Simulation summary

a-In-Ga-O (cation ratio In:Ga = 2:1), O atom (bonded to 2 In and 1 Ga; 2.84 Å from the defect) at an O vacancy holding one H (charge +1; as H on metal; the missing O was bonded to 2 In and 2 Ga; nearest metals Ga at 1.8 Å, Ga at 2.6 Å, In at 2.7 Å, Ga at 3.5 Å and Ga at 3.5 Å)
functional: r²SCAN
remark: not checked against measurements; a learned potential made the glass; includes a lasting rearrangement of the glass; without the cell's charged background, about 0.2 eV higher per unit of positive charge; with the core hole its sign may differ
initial-state O 1s binding-energy shift (relative to its element's mean in the defect-free film): 0.13 eV
initial-state O 1s binding-energy shift (relative to the same atom without the defect): 0.12 eV

amorphous 10:1:1 indium-gallium-zinc oxide, O atom (bonded to 3 In and 1 Ga; 3.50 Å from the defect) at an O vacancy holding two H (charge 0; as two H on metals; the missing O was bonded to 2 Ga and 1 Zn; nearest metals Ga at 1.6 Å, Ga at 2.1 Å, Zn at 2.1 Å, Ga at 3.2 Å and In at 3.5 Å)
functional: r²SCAN
remark: not checked against measurements; a learned potential made the glass; includes a lasting rearrangement of the glass; with the core hole its sign may differ
initial-state O 1s binding-energy shift (relative to its element's mean in the defect-free film): 0.52 eV
initial-state O 1s binding-energy shift (relative to the same atom without the defect): -0.14 eV

a-In-Zn-O (cation ratio In:Zn = 2:1), O atom (bonded to 2 In and 2 Zn; 3.45 Å from the defect) at interstitial H (charge +1; as a hydroxyl; nearest metals In at 2.7 Å, In at 2.8 Å, Zn at 2.8 Å, In at 2.9 Å and In at 3.1 Å)
functional: r²SCAN
remark: not checked against measurements; a learned potential made the glass; without the cell's charged background, about 0.2 eV higher per unit of positive charge; with the core hole its sign may differ
initial-state O 1s binding-energy shift (relative to its element's mean in the defect-free film): 0.47 eV
initial-state O 1s binding-energy shift (relative to the same atom without the defect): 0.01 eV

amorphous Ga2O3, O atom (bonded to 3 Ga; 2.64 Å from the defect) at an O vacancy holding one H (charge +1; as H on metal; the missing O was bonded to 3 Ga; nearest metals Ga at 1.6 Å, Ga at 2.8 Å, Ga at 3.0 Å, Ga at 3.1 Å and Ga at 3.3 Å)
functional: r²SCAN
remark: not checked against measurements; a learned potential made the glass; without the cell's charged background, about 0.2 eV higher per unit of positive charge; with the core hole its sign may differ
initial-state O 1s binding-energy shift (relative to its element's mean in the defect-free film): -0.64 eV
initial-state O 1s binding-energy shift (relative to the same atom without the defect): 0.11 eV

amorphous 1:3:6 indium-gallium-zinc oxide, O atom (bonded to 1 Ga and 3 Zn; 3.89 Å from the defect) at interstitial H (charge -1; as a hydroxyl; nearest metals Zn at 2.4 Å, In at 2.6 Å, Ga at 2.6 Å, Ga at 2.6 Å and Zn at 2.7 Å)
functional: r²SCAN
remark: not checked against measurements; a learned potential made the glass; metals trap two of the electrons, and in HSE06 such forms are almost never as stable as charge +1; without the cell's charged background, about 0.2 eV higher per unit of positive charge; with the core hole its sign may differ
initial-state O 1s binding-energy shift (relative to its element's mean in the defect-free film): 0.04 eV
initial-state O 1s binding-energy shift (relative to the same atom without the defect): -0.06 eV

a-Ga-Zn-O (cation ratio Ga:Zn = 5:1), O atom (bonded to 3 Ga; 3.63 Å from the defect) at an O vacancy (charge +2; the missing O was bonded to 4 Ga; nearest metals Ga at 2.0 Å, Ga at 2.1 Å, Ga at 2.3 Å, Ga at 2.4 Å and Ga at 3.6 Å)
functional: r²SCAN
remark: not checked against measurements; a learned potential made the glass; without the cell's charged background, about 0.2 eV higher per unit of positive charge; with the core hole its sign may differ
initial-state O 1s binding-energy shift (relative to its element's mean in the defect-free film): -0.15 eV
initial-state O 1s binding-energy shift (relative to the same atom without the defect): -0.55 eV

amorphous In-Ga-Zn oxide (In:Ga:Zn = 3:2:1), O atom (bonded to 2 In and 1 Ga; 3.78 Å from the defect) at interstitial H (charge -1; as H on metal; nearest metals In at 1.9 Å, In at 1.9 Å, Zn at 2.3 Å, In at 2.7 Å and Ga at 3.3 Å)
functional: r²SCAN
remark: not checked against measurements; a learned potential made the glass; usually not the lowest form at this charge; without the cell's charged background, about 0.2 eV higher per unit of positive charge; with the core hole its sign may differ
initial-state O 1s binding-energy shift (relative to its element's mean in the defect-free film): -0.10 eV
initial-state O 1s binding-energy shift (relative to the same atom without the defect): 0.06 eV

amorphous Ga-Zn oxide (Ga:Zn = 2:1), O atom (bonded to 2 Ga and 1 Zn; 3.26 Å from the defect) at an O vacancy with one H 3.0 Å away (charge -1; as H on metal; the missing O was bonded to 2 Ga and 2 Zn; the metals nearest to the vacant site are Ga at 1.1 Å, Ga at 1.7 Å, Zn at 2.5 Å, Ga at 3.2 Å and Zn at 3.4 Å)
functional: r²SCAN
remark: not checked against measurements; a learned potential made the glass; metals trap two of the electrons; includes a lasting rearrangement of the glass; without the cell's charged background, about 0.2 eV higher per unit of positive charge; with the core hole its sign may differ
initial-state O 1s binding-energy shift (relative to its element's mean in the defect-free film): -0.04 eV
initial-state O 1s binding-energy shift (relative to the same atom without the defect): -0.12 eV

amorphous Ga-Zn oxide (Ga:Zn = 1:1), O atom (bonded to 1 Ga and 2 Zn; 2.74 Å from the defect) at an O vacancy holding one H (charge -1; as H on metal; the missing O was bonded to 2 Ga and 2 Zn; nearest metals Ga at 1.7 Å, Zn at 2.1 Å, Ga at 2.3 Å, Zn at 2.4 Å and Zn at 2.8 Å)
functional: r²SCAN
remark: not checked against measurements; a learned potential made the glass; it may ionize in a larger cell; metals trap two of the electrons; without the cell's charged background, about 0.2 eV higher per unit of positive charge; with the core hole its sign may differ
initial-state O 1s binding-energy shift (relative to its element's mean in the defect-free film): -0.26 eV
initial-state O 1s binding-energy shift (relative to the same atom without the defect): 0.13 eV

amorphous 2:3:1 indium-gallium-zinc oxide, O atom (bonded to 3 Ga; 2.55 Å from the defect) at interstitial H (charge -1; as a hydroxyl; nearest metals Ga at 2.4 Å, Zn at 2.6 Å, In at 2.8 Å, Ga at 3.0 Å and Ga at 3.1 Å)
functional: r²SCAN
remark: not checked against measurements; a learned potential made the glass; metals trap two of the electrons, and in HSE06 such forms are almost never as stable as charge +1; includes a lasting rearrangement of the glass; without the cell's charged background, about 0.2 eV higher per unit of positive charge; with the core hole its sign may differ
initial-state O 1s binding-energy shift (relative to its element's mean in the defect-free film): -0.20 eV
initial-state O 1s binding-energy shift (relative to the same atom without the defect): -0.75 eV

a-InGaZnO4 at a low density of 5.53 g/cm³, O atom (bonded to 1 In, 2 Ga and 1 Zn; 2.90 Å from the defect) at interstitial H (charge +1; as a hydroxyl; nearest metals Ga at 2.3 Å, Zn at 2.4 Å, Zn at 2.5 Å, Zn at 2.5 Å and Ga at 2.9 Å)
functional: r²SCAN
remark: not checked against measurements; a learned potential made the glass; without the cell's charged background, about 0.2 eV higher per unit of positive charge; with the core hole its sign may differ
initial-state O 1s binding-energy shift (relative to its element's mean in the defect-free film): 0.04 eV
initial-state O 1s binding-energy shift (relative to the same atom without the defect): -0.11 eV

amorphous In-Ga oxide (In:Ga = 1:2), O atom (bonded to 3 Ga; 2.70 Å from the defect) at an O vacancy holding one H (charge +1; as H on metal; the missing O was bonded to 1 In and 3 Ga; nearest metals Ga at 1.9 Å, Ga at 1.9 Å, Ga at 2.4 Å, In at 2.7 Å and Ga at 3.2 Å)
functional: r²SCAN
remark: not checked against measurements; a learned potential made the glass; without the cell's charged background, about 0.2 eV higher per unit of positive charge; with the core hole its sign may differ
initial-state O 1s binding-energy shift (relative to its element's mean in the defect-free film): 0.52 eV
initial-state O 1s binding-energy shift (relative to the same atom without the defect): 0.12 eV

amorphous 5:1:6 indium-gallium-zinc oxide, O atom (bonded to 1 In and 3 Zn; 2.25 Å from the defect) at an O vacancy holding one H (charge -1; as H on metal; the missing O was bonded to 4 In; nearest metals In at 1.5 Å, In at 2.1 Å, In at 2.2 Å, In at 2.5 Å and Zn at 3.7 Å)
functional: r²SCAN
remark: not checked against measurements; a learned potential made the glass; it may ionize in a larger cell; metals trap two of the electrons, and in HSE06 such forms are almost never as stable as charge +1; without the cell's charged background, about 0.2 eV higher per unit of positive charge; with the core hole its sign may differ
initial-state O 1s binding-energy shift (relative to its element's mean in the defect-free film): 0.23 eV
initial-state O 1s binding-energy shift (relative to the same atom without the defect): -0.19 eV

amorphous In-Ga-Zn oxide (In:Ga:Zn = 1:4:1), O atom (bonded to 3 Ga; 2.74 Å from the defect) at an O vacancy holding one H (charge -1; as H on metal; the missing O was bonded to 2 Ga and 1 Zn; nearest metals Zn at 1.6 Å, Ga at 1.7 Å, Ga at 1.9 Å, Ga at 3.2 Å and Ga at 3.2 Å)
functional: r²SCAN
remark: not checked against measurements; a learned potential made the glass; metals trap two of the electrons, and in HSE06 such forms are almost never as stable as charge +1; without the cell's charged background, about 0.2 eV higher per unit of positive charge; with the core hole its sign may differ
initial-state O 1s binding-energy shift (relative to its element's mean in the defect-free film): 0.36 eV
initial-state O 1s binding-energy shift (relative to the same atom without the defect): -0.22 eV

amorphous 1:1:2 indium-gallium-zinc oxide, O atom (bonded to 2 Ga and 1 Zn; 3.30 Å from the defect) at an O vacancy (charge +2; the missing O was bonded to 2 In and 1 Ga; nearest metals In at 2.3 Å, In at 2.3 Å, Ga at 3.2 Å, Ga at 3.3 Å and Ga at 3.3 Å)
functional: r²SCAN
remark: not checked against measurements; a learned potential made the glass; includes a lasting rearrangement of the glass; without the cell's charged background, about 0.2 eV higher per unit of positive charge; with the core hole its sign may differ
initial-state O 1s binding-energy shift (relative to its element's mean in the defect-free film): 0.76 eV
initial-state O 1s binding-energy shift (relative to the same atom without the defect): 0.20 eV

amorphous 4:1:1 indium-gallium-zinc oxide, O atom (bonded to 1 In, 1 Ga and 1 Zn; to 2 In, 1 Ga and 1 Zn without the defect; 3.11 Å from the defect) at an O vacancy holding one H (charge -1; as H on metal; the missing O was bonded to 2 In, 1 Ga and 1 Zn; nearest metals Zn at 2.0 Å, In at 2.2 Å, In at 2.3 Å, Ga at 2.5 Å and Ga at 3.3 Å)
functional: r²SCAN
remark: not checked against measurements; a learned potential made the glass; it may ionize in a larger cell; metals trap two of the electrons, and in HSE06 such forms are almost never as stable as charge +1; without the cell's charged background, about 0.2 eV higher per unit of positive charge; with the core hole its sign may differ
initial-state O 1s binding-energy shift (relative to its element's mean in the defect-free film): 0.22 eV
initial-state O 1s binding-energy shift (relative to the same atom without the defect): -0.33 eV

a-In-Ga-O (cation ratio In:Ga = 1:1), O atom (bonded to 3 In and 1 Ga; 3.32 Å from the defect) at an O vacancy with one H 2.1 Å away (charge -1; as H on metal; the missing O was bonded to 1 In and 2 Ga; the metals nearest to the vacant site are Ga at 1.4 Å, In at 1.7 Å, Ga at 2.5 Å, Ga at 3.4 Å and Ga at 3.4 Å)
functional: r²SCAN
remark: not checked against measurements; a learned potential made the glass; the structure isn't a minimum in HSE06; metals trap two of the electrons, and in HSE06 such forms are almost never as stable as charge +1; without the cell's charged background, about 0.2 eV higher per unit of positive charge; with the core hole its sign may differ
initial-state O 1s binding-energy shift (relative to its element's mean in the defect-free film): -0.02 eV
initial-state O 1s binding-energy shift (relative to the same atom without the defect): -0.39 eV

amorphous In-Ga-Zn oxide (In:Ga:Zn = 2:1:3), O atom (bonded to 1 In, 1 Ga and 1 Zn; 3.48 Å from the defect) at interstitial H (charge -1; as a hydroxyl; nearest metals Zn at 2.4 Å, Zn at 2.5 Å, Ga at 2.5 Å, In at 2.8 Å and Ga at 3.0 Å)
functional: r²SCAN
remark: not checked against measurements; a learned potential made the glass; metals trap two of the electrons, and in HSE06 such forms are almost never as stable as charge +1; includes a lasting rearrangement of the glass; without the cell's charged background, about 0.2 eV higher per unit of positive charge; with the core hole its sign may differ
initial-state O 1s binding-energy shift (relative to its element's mean in the defect-free film): -0.02 eV
initial-state O 1s binding-energy shift (relative to the same atom without the defect): -0.22 eV

a-In-Ga-O (cation ratio In:Ga = 3:1), O atom (bonded to 3 In and 1 Ga; 3.87 Å from the defect) at interstitial H (charge -1; as a hydroxyl; nearest metals In at 2.6 Å, In at 2.6 Å, In at 2.9 Å, In at 3.2 Å and In at 3.5 Å)
functional: r²SCAN
remark: not checked against measurements; a learned potential made the glass; metals trap two of the electrons, and in HSE06 such forms are almost never as stable as charge +1; without the cell's charged background, about 0.2 eV higher per unit of positive charge; with the core hole its sign may differ
initial-state O 1s binding-energy shift (relative to its element's mean in the defect-free film): -0.08 eV
initial-state O 1s binding-energy shift (relative to the same atom without the defect): 0.03 eV

amorphous 1:3:2 indium-gallium-zinc oxide, O atom (bonded to 2 Ga and 1 Zn; to 2 Ga and 2 Zn without the defect; 2.15 Å from the defect) at an O vacancy holding one H (charge +1; as H on metal; the missing O was bonded to 2 Ga and 2 Zn; nearest metals Zn at 1.7 Å, Ga at 1.9 Å, Ga at 2.3 Å, Zn at 2.4 Å and Ga at 3.4 Å)
functional: r²SCAN
remark: not checked against measurements; a learned potential made the glass; without the cell's charged background, about 0.2 eV higher per unit of positive charge; with the core hole its sign may differ
initial-state O 1s binding-energy shift (relative to its element's mean in the defect-free film): 0.63 eV
initial-state O 1s binding-energy shift (relative to the same atom without the defect): 0.40 eV